r²SCAN+rVV10 gives L12 ScIn$_{3}$ an E$_{f}$ of -0.41 eV/atom.
r2SCAN gives Mg4TeSe3 in P-43m a shear elastic modulus of 16 GPa and a Young's modulus of 44 GPa.
Boltzmann equation in r²SCAN+rVV10, with S's mass set to 79 predicts that tetragonal ordered Mg$_{0.25}$Cd$_{0.5}$Zn$_{0.25}$S in I$\bar{4}$ (temperature: 300, mass of: S, mass: 79.0) has an average lattice thermal conductivity at 300 K (BTE, r2SCAN) with the atomic mass of one element changed of 6.58 W/(m K), a lattice thermal conductivity along the most conductive direction at 300 K (BTE, r2SCAN, atomic mass of one element changed) of 6.76 W/(m K), a minimum over directions of the lattice thermal conductivity κ$_{l}$ at 300 K from r2SCAN Boltzmann transport with mass substitution on one element of 6.21 W/(m K), a κ$_{lat}$ anisotropy ratio (max/min) at 300 K from the r2SCAN phonon BTE with mass substitution on a single element of 1.09, an orientationally averaged lattice thermal conductivity κ$_{l}$ at 300 K with monoisotopic elements and mass substitution on one species (Peierls–Boltzmann equation, r2SCAN) of 6.70 W/(m K) and an average phonon linewidth-to-frequency ratio at 300 K from the r2SCAN Boltzmann transport equation with the mass of one element modified of 1.12 %.
r²SCAN, of the electrons alone, at long wavelengths gives Mg2Zn3SeS4 in I-4m2 an optical anisotropy Δn of 0.031 and a refr. index of 2.194.
r2SCAN gives the (101) surface of tetragonal Cu$_{2}$BeGeS$_{4}$ in I$\bar{4}$ (remark: may be polar) a surface energy γ of 0.64 J/m².
r²SCAN, harmonic predicts that orthorhombic ordered Cu$_{2}$Te$_{2.5}$S$_{0.5}$ in Pmmn (element: Cu) has a lowest zone-center optical phonon frequency from r2SCAN (imaginary modes shown as negative) of 38 cm⁻¹, a r2SCAN maximum zone-center phonon frequency without the nonanalytic correction of 308 cm⁻¹, a r2SCAN frequency of the softest cell-doubling mode (imaginary shown as negative) of 20 cm⁻¹, a largest-magnitude imaginary frequency in the r2SCAN phonon spectrum (shown as negative, 0 if none) of 0 cm⁻¹, an upper limit of the r2SCAN phonon spectrum of 310 cm⁻¹ and a ⟨ω$_{ph}$⟩ (r2SCAN) of 116 cm⁻¹.
strained cells' levels (r²SCAN, without spin-orbit coupling) gives BiAl2S4 in #126 a deformation potential constant E$_{1}$ for electrons of 1.0 eV.
linear response in r²SCAN gives μ-phase Ta$_{7}$Ni$_{6}$ an electron-phonon mass enhancement parameter λ of 0.47.
AMSET (on HSE06's bands) gives orthorhombic BaAg$_{4}$Te$_{3}$ in Cmcm (wavelength: 850, thickness: 1500, diameter: 30, bias: 3, gap: HSE06, bands: hse06) an electron mobility in the photodiode of 384.7 cm²/Vs and a μ$_{h}$ (photodiode) of 86.9 cm²/Vs.
HSE06, on the structure from r²SCAN, of the electrons alone, at long wavelengths gives triclinic Mn$_{4}$O$_{7}$ in P$\bar{1}$ a refr. index of 2.544 and an optical anisotropy Δn of 0.365.
PBEsol predicts that Mg4ZnSe5 in R3m (temperature: 300) has a κ$_{L}$ in the highest-conductivity direction (BTE, PBEsol, 300 K) of 11.44 W/(m K), a PBEsol-BTE mean phonon thermal conductivity at 300 K neglecting phonon-isotope scattering of 11.07 W/(m K), a relative contribution of four-phonon processes to the scattering of heat-carrying modes at 300 K, from the Boltzmann transport equation with the PBEsol functional of 18.3 %, a Λ$_{50}$ (PBEsol phonon BTE, 300 K) of 61.6 nm, a phonon thermal conductivity in the a direction at 300 K from the BTE with PBEsol force constants of 11.44 W/(m K) and a PBEsol phonon thermal conductivity in the b direction at 300 K from Boltzmann transport theory of 11.44 W/(m K).
r²SCANh gives PrLuO$_{3}$ perovskite (remark: 4f levels left out) a theoretical band gap of 6.00 eV.
Boltzmann equation in r²SCAN predicts that hexagonal Gd$_{6}$NiTe$_{2}$ in P$\bar{6}$2m (remark: without scattering by electrons or spins; metallic, and in good metals electrons carry most of the heat; the lattice part leaves out scattering by electrons, so may be too high) has a lattice thermal conductivity anisotropy ratio κ$_{max}$/κ$_{min}$ at 300 K (BTE, r2SCAN) of 1.43, a minimum over directions of the lattice thermal conductivity κ$_{l}$ at 300 K from r2SCAN Boltzmann transport of 2.03 W/(m K) and a r2SCAN direction-averaged lattice thermal conductivity κ$_{L}$ at 300 K of 2.31 W/(m K).
r²SCAN's bands fitted to HSE06's (with spin-orbit coupling) gives HgBeTe2 in I-42d (temperature: 600, bands: hse06, carriers: electrons, doping: 19) a bandgap of the input band structure (HSE06 with SOC) of 1.56 eV.
HSE06 predicts that Tm2Te3 in Fddd (remark: 4f levels left out) has a theoretical direct band gap of 1.22 eV and a theoretical fundamental gap including spin–orbit effects of 0.89 eV.
r2SCAN predicts that trigonal ordered Ge$_{0.5}$Si$_{0.5}$O$_{2}$ in P3$_{1}$21 (temperature: 300) has a κ$_{lat}$ along the highest-conductivity axis (T = 300 K, r²SCAN) of 9.41 W/(m K), a κ$_{L}$ (avg., isotopically pure, 300 K, r2SCAN-BTE) of 6.37 W/(m K), a four-phonon (4ph) share of scattering among the phonons responsible for heat transport at 300 K from the Peierls–Boltzmann equation in r2SCAN of 23.4 %, a cutoff MFP giving half of the total lattice thermal conductivity at 300 K by the BTE with the r2SCAN meta-GGA of 42.9 nm, a r2SCAN-BTE κ$_{l}$ ∥ a at 300 K of 4.77 W/(m K) and a b-axis lattice thermal conductivity at 300 K from the Boltzmann transport equation with r2SCAN of 4.77 W/(m K).
r2SCAN gives the (10$\bar{2}$) surface of monoclinic Rb$_{2}$Sb$_{4}$S$_{7}$ in P2$_{1}$/c a surface energy γ of 0.17 J/m².
r²SCAN+rVV10 predicts that the (110) surface of Ag2InBSe4 in I-4 has a surface energy γ of 0.43 J/m².
HSE06 gives orthorhombic TmAgSe$_{2}$ in P2$_{1}$2$_{1}$2$_{1}$ (remark: 4f levels left out) a theoretical direct band gap of 2.05 eV.
strained cells' stresses (r²SCAN+rVV10) predicts that Bi2AlSe4Br in C2/m has an AMSET input longitudinal modulus of 62 GPa.
r2SCAN predicts that trigonal YSc$_{2}$S$_{3}$ in P$\bar{3}$m1 has a relative width of the superconducting gap distribution on the Fermi surface (r2SCAN functional) of 53 %, a ξ$_{clean}$ (r²SCAN) of 83 nm, a λ$_{L}$ (clean limit, r2SCAN) of 43 nm, a λ⟨ω²⟩ (r2SCAN) of 291 meV², a r2SCAN logarithmically averaged phonon energy ħω_log of 15.9 meV and a clean-limit depairing current density of 66.3 MA/cm².
Boltzmann equation in the hybrid HSE06, with Ga's mass set to 280 predicts that trigonal GaGeO$_{3}$ in P$\bar{3}$1m (temperature: 300, mass of: Ga, mass: 280.0) has an orientationally averaged κ$_{ph}$ at T = 300 K from the BTE with HSE06 force constants and an artificial mass for one element of 20.23 W/(m K), a largest principal value of the HSE06 BTE lattice thermal conductivity tensor at 300 K after mass substitution on one element of 22.31 W/(m K), a smallest eigenvalue of κ$_{lat}$ (HSE06, phonon BTE, T = 300 K, one element's mass altered) of 16.05 W/(m K), a κ$_{ph}$ along the most conductive direction divided by κ$_{ph}$ along the least conductive at 300 K (Peierls–Boltzmann equation, HSE06, one element's mass artificially changed) of 1.39, a mean lattice thermal conductivity κ$_{l}$ at 300 K from HSE06 Boltzmann transport, with all elements monoisotopic and one assigned a different mass of 20.74 W/(m K) and a mean frequency-normalised phonon broadening at 300 K from HSE06 Boltzmann transport with one element's atomic mass artificially changed of 1.11 %.
r²SCAN+rVV10 gives cubic Sc$_{2}$N in Fd$\bar{3}$m a shear elastic modulus of 67 GPa and a Young's modulus of 168 GPa.
HSE06 predicts that rhombohedral MgCN$_{2}$ in R$\bar{3}$m (temperature: 300) has a lattice thermal conductivity along the most conductive direction at 300 K from the Boltzmann transport equation with HSE06 of 26.23 W/(m K), a HSE06-BTE average κ$_{lat}$ at 300 K with no isotope scattering of 22.45 W/(m K), a fraction of the scattering of heat-carrying phonons arising from four-phonon (4ph) processes in an HSE06 Boltzmann transport calculation at 300 K of 27.5 %, a thermal-conductivity-weighted median phonon mean free path at 300 K from HSE06 BTE calculations of 19.6 nm, a κ$_{ph}$(300 K) along a from HSE06 Boltzmann transport calculations of 19.50 W/(m K) and a κ$_{L}$ along b at 300 K (BTE, HSE06) of 19.50 W/(m K).
r2SCAN predicts that zinc-blende BeS has a D$_{calc}$ of 2.36 g/cm3, an energy above the convex hull of competing phases of -1222 meV per atom and a cohesive energy of 4.60 eV/atom. In experiments on it, the density is 2.36 g/cm³ (ZnS type) and the cohesive energy is 199.7 kcal/mol.
r²SCAN+rVV10 predicts that rhombohedral ordered SrSe$_{0.75}$S$_{0.25}$ in R$\bar{3}$m has a phonon thermal conductivity κ$_{ph}$ in the direction where it is highest, from the Boltzmann equation with r2SCAN at 300 K of 9.08 W/(m K).
HSE06 gives Cu2ScSe3 in C2/m a theoretical band gap of 0.00 eV.
r2SCAN predicts that orthorhombic HfPS in Immm has a cutoff MFP giving half of the total lattice thermal conductivity at 300 K by the BTE with the r2SCAN meta-GGA of 73.0 nm and a four-phonon (4ph) share of scattering among the phonons responsible for heat transport at 300 K from the Peierls–Boltzmann equation in r2SCAN of 4.3 %.
r2SCAN predicts that monoclinic Pd$_{2}$InTe in P2$_{1}$/c has a theoretical band gap of 0.00 eV.
Boltzmann equation in the hybrid HSE06 gives monoclinic ordered CdSnAs$_{0.5}$P$_{1.5}$ in C2 a proportion of κ$_{lat}$ carried by interband phonon tunnelling at 300 K in HSE06 of 0.34 %, a highest-to-lowest directional ratio of lattice thermal conductivity κ$_{l}$ at 300 K obtained by solving the BTE with HSE06 of 1.20, a min. principal κ$_{L}$ (300 K, BTE, HSE06) of 13.19 W/(m K), a mean relative phonon linewidth at 300 K (HSE06) of 0.8 % and a direction-averaged lattice thermal conductivity κ$_{lat}$ at 300 K from the HSE06 phonon BTE of 14.50 W/(m K).
r2SCAN predicts that La3Lu2Ga3O12 in Ia-3d has a theoretical Kane energy E$_{P}$ of the lowest direct interband transition of 2.31 eV.
r²SCAN+rVV10 gives monoclinic Hg$_{2}$TeO$_{4}$ in P2$_{1}$/c a theoretical direct band gap of 2.14 eV.